AlCl3/Mo(321) adsorption system
functional: r2SCAN+rVV10//rev-vdW-DF2
remark: the same calculation in rev-vdW-DF2 missed its lab check on binding energies; some starts fell apart, so it may be short-lived
harmonic free energy of adsorption at 10 Pa and 200 °C: -2.60 eV
harmonic free energy of adsorption at 10 Pa and 300 °C: -2.35 eV
harmonic free energy of adsorption at 10 Pa and 400 °C: -2.10 eV

free-standing rock-salt (Fm-3m) AlN(100) slab with 9 cation layers, bare surfaces
functional: r2SCAN+rVV10
remark: not checked against measurements
average cation Bader charge in cation layer 1 from the surface (averaged over both surfaces): 2.44 e
average cation Bader charge in cation layer 2 from the surface (averaged over both surfaces): 2.47 e
average cation Bader charge in cation layer 3 from the surface (averaged over both surfaces): 2.47 e
average cation Bader charge in cation layer 4 from the surface (averaged over both surfaces): 2.47 e
average cation Bader charge in cation layer 5 from the surface (averaged over both surfaces): 2.47 e

As substituting for Si at the Σ11 (113)[1-10] symmetric tilt grain boundary in fluorite NiSi2, one solute atom per 0.72 nm²
functional: GGA-PBEsol
remark: not checked against measurements
solute-induced change in the work of separation per solute atom in the Rice-Wang model, lowest-energy site on either fracture surface (negative = embrittling): -0.88 eV

hydroxyl-terminated monoclinic HfO2(-111) with 2.3 terminal and 2.3 bridged OH per nm², band of the bend of OH bonded to Hf (one mode per cell) at the reacting site before the step O-H* + HfCl4 → O-HfCl3* + HCl, 1.3 nm² surface cell
functional: r2SCAN+rVV10
band composition (share of the assigned motion): 78 %

GaN, Fe_Ga center, charge state 0, 5 unpaired spins, defect concentration 1e20 cm⁻³, at 300 K in the relaxation time approximation
functional: HSE06 (partly with r2SCAN force constants) + T-matrix and Boltzmann transport
remark: the same calculation in r2SCAN missed its lab check; leaves out scattering by the defect's spin or reorientation
ν at 50% cumulative κL: 3.1 THz
MFP below which phonons contribute 50% of the lattice thermal conductivity: 450 nm

gaseous Ru(PhEt)(cod)⁻, doublet, anion of: (1,5-cyclooctadiene)(ethylbenzene)ruthenium
functional: ωB97X-D3(BJ)
remark: the ion is at best metastable
shortest center-to-ligand Ru-C distance: 2.078 Å
longest Ru–C distance from the central atom to a ligand: 2.583 Å
PhEt-Ru-cod angle: 177 degrees

dissociative electron attachment to gas-phase SnCl3(OSiH3) forming SiH3O⁻ and SnCl3
functional: ωB97M-V//ωB97X-D3(BJ)
remark: not checked against measurements
thermodynamic threshold (T = 0 K): 0.60 eV

the aqueous cleavage of the Si-N bond of Si(NH2)2F-NHSiH3 (a cluster model of silicon nitride) by HF2⁻, 2 further explicit waters, etchant at 1 mol/L, a second alternative to the lowest path found, associative path
functional: ωB97M-V/SMD//B3LYP-D4
remark: this method missed its lab check; ωB97M-V's Si-N barriers are far below those from measured etch rates
Gibbs free energy barrier at 25 °C (largest rise from the reactants or any preceding minimum): 67.6 kJ mol⁻¹

low-cristobalite SiO2 (101) facet terminated by single silanols at 4.9/nm², Hf atom (in C6H17HfN2O; bonded to O and 2 N, and to 2 O of the surface) of the adsorbed product of the step O-Hf(NEtMe)3* + H2O → O-Hf(NEtMe)2(OH)* + HNEtMe (earlier: Hf(NEtMe)4 binds at O-H and loses NEtMe as HNEtMe), θ = 0.61 nm⁻²
functional: r2SCAN ΔSCF on r2SCAN+rVV10 geometries
remark: its lab check passed, but had no case like this; its calibration, in a metal, may not carry over; the product may have lower forms; less sure for a transition metal in a compound
Hf 4f7/2 core-electron binding energy (CEBE) from the adsorbate-free substrate's vacuum level on a scale anchored to one measured line: 21.15 eV

interstitial H near the interface of amorphous ZrO2 on amorphous SiO2, 0.8 Å into the amorphous SiO2 from interface 1, bonded to 1 O at charge +1, bonded to 1 Zr at charge -1
functional: HSE
remark: one site in one model; shallow levels aren't counted; includes a wider rearrangement of the stack; its depth differs with its charge
preferred charge state for a Fermi level at the valence band top of amorphous ZrO2: 1 e
stable charge q with the Fermi energy at the amorphous ZrO2 conduction-band edge: -1 e

H/Si(111) (1 ML, one H on each top Si), surface Si atom (bonded to 3 Si, and to Mo of the adsorbate; level with the adsorbate-free surface's top heavy atom) beside the adsorbed product of the step Si-H* + MoO2Cl2 → Si-MoO2Cl* + HCl, θ = 0.87 nm⁻²
functional: r2SCAN on r2SCAN+rVV10 geometries
remark: the product may have lower forms
ground-state Bader charge of Si: -0.11 e
Q_Bader of Si (final state, incl. core-hole charge): -1.36 e

gas-phase electron-impact dissociative ionization e + ScCl3(OH2) → ScCl3⁺ + H2O + 2e
functional: PBE0-D3(BJ)//ωB97X-D3(BJ)
remark: not checked against measurements
thermodynamic threshold (T = 0 K): 11.93 eV

OH/Cu(111), clean surface, non-dissociative adsorption, θ = 1.14 nm⁻²
functional: rev-vdW-DF2
remark: the same calculation in r2SCAN+rVV10 missed its lab check
adsorption energy E_ads (negative = exothermic): -3.18 eV

monoclinic (P21/c) ZrO2 with Ce on 6.25% of the cation sites, clamped to the polar phase's (111) plane at +3% biaxial strain, in its own lowest orientation, one quasi-random Zr30Ce2O64 cell
functional: r²SCAN
remark: not checked against measurements
ΔE relative to the polar Pca2_1 film: -39.5 meV per formula unit

tetragonal rutile O2Sn, In_Sn center, minimum-energy configuration at every charge state
functional: HSE
remark: the supercell may bias an open shell's anisotropy; not checked against measurements
lowest eigenvalue of the elastic dipole tensor in charge state 0 (positive for lattice expansion): 4.2 eV
second-largest principal component of the elastic dipole tensor for charge state 0 (positive if the defect expands the lattice): 8.2 eV
elastic dipole tensor, max. principal value (q = 0, > 0 for expansion): 10.1 eV

cubic Al (Fm-3m), free-standing [100] NW (diameter 0.55 nm), longitudinal transport at 300 K, 6 atoms per period
functional: RPBE on rescaled r2SCAN geometries
remark: not checked against measurements; partly reconstructed from the ideal cut
ballistic conductance at E − EF = -0.2 eV: 5.00 G₀
ballistic conductance at E − EF = -0.1 eV: 5.00 G₀
ballistic conductance at E − EF = +0.1 eV: 5.64 G₀
ballistic conductance at E − EF = +0.2 eV: 6.06 G₀

Ni–Br pair (neutral atoms, isolated), lowest-energy electronic solution found, classical scattering integral over the repulsive part of the pair potential, Br impact on Ni at rest, energy as E_lab
functional: scalar-relativistic r2SCAN
remark: not checked against measurements
nuclear contribution to the stopping cross section at 236 eV: 417 eV Å²
nuclear contribution to the stopping cross section at 708 eV: 803 eV Å²
nuclear contribution to the stopping cross section at 2361 eV: 1500 eV Å²
nuclear contribution to the stopping cross section at 7084 eV: 2290 eV Å²

surface-bound CHCHCC on aluminum-terminated Al3Ti(110)
functional: RPBE//rev-vdW-DF2
remark: the same calculation in rev-vdW-DF2 missed its lab check
formation energy relative to CH4(g) and H2(g): 6.50 eV

H at an interstitial site in amorphous In-Zn oxide (In:Zn = 2:1 at. ratio), sample #3, 168 atoms
functional: r²SCAN
remark: a learned potential made the glass; the activation energy is too high, to judge by measurements
minimax barrier for long-range diffusion starting at the lowest-energy site, charge state +1: 1.62 eV

the aqueous cleavage of the Si-O bond of Si(OH)F2-OSiH3 (a cluster model of SiO2) by HO2⁻ (keeping its O-O bond), 3 further explicit waters, etchant at 1 mol/L, associative path
functional: ωB97M-V/C-PCM//B3LYP-D4
remark: this method missed its lab check
ΔGRC relative to isolated reactants (T = 25 °C): -42.0 kJ mol⁻¹
Gibbs free energy change at 25 °C from the separated reactants to transition state 1 (Si-O bond-forming step): 8.4 kJ mol⁻¹
ΔG(INT1, adduct) at 25 °C relative to separated reactants: -39.1 kJ mol⁻¹
Gibbs free energy change ΔG on going from the separated reactants to the second TS (Si–O bond formation) at 25 °C: -13.4 kJ mol⁻¹
G(INT2, adduct) − G(separated reactants) at 25 °C: -13.2 kJ mol⁻¹
Gibbs energy ΔG of transition state 3 (involving 2 hydrogen transfers) at 25 °C referenced to the reactants at infinite separation: 26.0 kJ mol⁻¹

Si0.5Ge0.5(100), with OH on each dimer's Si and H on its Ge, on alternate sides of the row, reaction OH* + aniline → NHPh* + H2O, cell footprint 1.22 nm², gas pressure set to 10 Pa
functional: transition-state theory on ωB97M-V//r2SCAN+rVV10
remark: r2SCAN+rVV10 missed its lab check on sticking probabilities; one random arrangement of the alloy; with estimated vibrations
kB T² d ln k/dT for the reaction from the adsorbed state at 250 °C: 1.55 eV
lg(k/s⁻¹) for the reaction starting from the adsorbed state, 250 °C: -2.9
log10 kr (reverse reaction, kr in s⁻¹) at 250 °C: -0.4
log10 γ (γ = reaction probability per collision) at 250 °C: -13.9

gaseous AsCl⁻, doublet, anion of: arsenic monochloride
functional: ωB97X-D3(BJ)
interatomic distance d(As-Cl): 2.280 Å

gas-phase dissociative ionization e⁻ + Ni(C2Me2)(CO)2 → Ni(C2Me2)(CO)⁺ + CO + 2 e⁻, C2Me2: 2-butyne
functional: B2GP-PLYP-D3(BJ)//ωB97X-D3(BJ)
remark: not checked against measurements; the double hybrid and the other functionals disagree; an electronic state is unsure
thermodynamic threshold (T = 0 K): 9.84 eV

hydroxyl-covered (0001) face of alpha-Al2O3 bearing 15.3 bridged OH groups per square nanometre, surface O atom (bonded to H and 2 Al, and to Ru of the adsorbate; donating 2 H bonds to O; level with the adsorbate-free surface's top heavy atom; one of 2 alike) beside the adsorbed product of the step O-H* + RuCp2 → O-Ru(C5H5)* + CpH, θ = 0.73 nm⁻²
functional: r2SCAN on r2SCAN+rVV10 geometries
remark: the product may have lower forms
ground-state Bader charge of O: -1.45 e
Q_Bader of O (final state, incl. core-hole charge): -0.93 e

amorphous 4:2:3 indium-gallium-zinc oxide, In atom (bonded to 6 O; 3.86 Å from the defect) at an O vacancy holding one H (charge +1; as H on metal; the missing O was bonded to 1 In, 1 Ga and 1 Zn; nearest metals Ga at 1.9 Å, Zn at 2.3 Å, In at 2.6 Å, Zn at 3.0 Å and In at 3.5 Å)
functional: LAK on r2SCAN geometries
remark: such values missed their lab check, which had only other elements; a learned potential made the glass; the sign means little, as η is near 1
¹¹⁵In quadrupolar coupling constant C_Q: 103 MHz

amorphous 3:1:1 indium-gallium-zinc oxide, O atom (bonded to 2 In and 1 Zn; 3.64 Å from the defect) at interstitial H (charge -1; as H on metal; nearest metals In at 1.8 Å, Zn at 1.9 Å, Ga at 2.7 Å, In at 2.9 Å and In at 3.3 Å)
functional: r²SCAN
remark: such values missed their lab check; a learned potential made the glass; usually not the lowest form at this charge
¹⁷O quadrupole coupling constant (C_Q): 4.58 MHz
η (EFG): 0.73

a-InGaO (In:Ga = 1:5), Ga atom (neighbours O at 1.83, 1.91 and 1.91 Å; nearest metal Ga at 3.04 Å; 1.8 Å from the defect) with the most spin in its sphere at an O vacancy (charge +1; the missing O was bonded to 3 Ga; nearest metals Ga at 1.8 Å, Ga at 1.8 Å, Ga at 2.1 Å, Ga at 3.6 Å and Ga at 3.7 Å)
functional: r²SCAN
remark: not checked against measurements; a learned potential made the glass; this method's Ga and In couplings were 30 to 70% too small in two measured radicals; the isotropic part lacks core polarization; this form is never the stable one in HSE06
Fermi contact term of the ⁶⁹Ga nucleus: 2462 MHz
principal ⁶⁹Ga hyperfine coupling constant of smallest magnitude: 2395 MHz
⁶⁹Ga hyperfine tensor eigenvalue of second-largest magnitude: 2398 MHz
largest-magnitude ⁶⁹Ga A-tensor principal component: 2592 MHz

isolated Bi⁰–Bi⁰ atom pair, lowest-energy state found, with respect to the isolated atoms
functional: scalar-relativistic LDA
remark: not checked against measurements
V(r = 1 Å): 460.3 eV
V(r = 1.1 Å): 293.7 eV

elementary step Ru(C6H6)(CHD)* → Ru(C6H6)* + CHD* over Ru(0001), chd: 1,3-cyclohexadiene
functional: optB88-vdW//rev-vdW-DF2
remark: the same calculation in rev-vdW-DF2 missed its lab check; the path may rise further; only an estimate, as no saddle converged
energy barrier for the surface reaction from the adsorbed initial state: 1.49 eV
transition-state energy referenced to the vapour-phase reactant: -0.16 eV

single Ca impurity atom in H-free SiOC glass with 9% C, charge state q = +2, arithmetic mean over cells
functional: r²SCAN
remark: the glass is a bond-switching model
Q_Bader(Ca) at the saddle point of the migration path: 1.73 e
net spin moment at the transition state of migration: 0 μ_B
shortest interatomic distance to Ca at the migration transition state: 2.27 Å
strain energy of the glass at the transition state of migration: 1.51 eV

F–Ba pair (neutral atoms, isolated), lowest-energy electronic solution found, classical scattering integral over the repulsive part of the pair potential, Ba impact on F at rest, energy as E_lab
functional: scalar-relativistic r2SCAN
remark: not checked against measurements
nuclear contribution to the stopping cross section at 823 eV: 564 eV Å²
nuclear contribution to the stopping cross section at 2469 eV: 1060 eV Å²
nuclear contribution to the stopping cross section at 8228 eV: 1760 eV Å²
nuclear contribution to the stopping cross section at 24685 eV: 2450 eV Å²

tetragonal (P4mm) BaTiO3(001) sandwiched between RuO2-terminated SrRuO3(001) electrodes under short-circuit conditions, 17 cation planes thick, ending in BaO, cubic perovskite SrRuO3 strained to fit the film, abrupt single-domain model, with Pb in place of all the outermost cations at its top interface, polarized toward the top interface
functional: PBEsol on r2SCAN+rVV10 geometries
remark: not checked against measurements; sensitive to spin; a band edge may be pinned at the Fermi level; sensitive to spin in the reference capacitor
change in electron barrier height at the top interface relative to the stoichiometric interface: 0.03 eV